DFT results

| Compound | Symmetry | Functional | Remark | Volume per atom [Å³/atom] |
|---|---|---|---|---|
| barium ruthenium oxide (Ba3RuO5) | Immm | SevenNet-0 (machine-learned potential) | - | 17.3 |
| AlSiO3 | P-31m | rSCAN | - | 10.8 |
| Ti-W-Co-Pt compound TiWCoPt | Pmmm | optPBE-vdW | - | 14.4 |
| Au2Hf8SiGeC4 | Imm2 | r2SCAN meta-GGA | - | 16.0 |
| Al3BP4 | Cm | DFT (PBEsol) | - | 18.1 |
| CdGaAsS | R3m | r2SCAN meta-GGA | - | 23.9 |
| Mg3Y3Au2Ag | P-62m | r2SCAN meta-GGA | - | 22.9 |
| AlGa2InP3N | Cm | DFT (PBEsol) | - | 18.7 |
| Co6Mn4SiGe | Amm2 | r2SCAN meta-GGA | - | 11.4 |
| SnRbCl2I | P2_1/m | HSE06 hybrid DFT | - | 39.1 |
| ordered CdS0.5Te0.5 | Pmc2_1 | HSE06 hybrid DFT | - | 30.1 |
| Sr2GeAsSb | P-1 | PET-OMat-S (machine-learned potential) | - | 32.6 |
| H3OBr | R3m | r²SCAN+rVV10 | doubtful: it relaxed to a cell whose proportions differ from the given one's by over 8% | 12.4 |
| barium strontium tin oxide (Ba3SrSn2O8) | Amm2 | SevenNet-0 (machine-learned potential) | - | 16.7 |
| Ag3TeSe2SF | Cm | r2SCAN meta-GGA | - | 25.5 |
| Cu2Co8Ni | C2/m | EAM (force field) | - | 11.2 |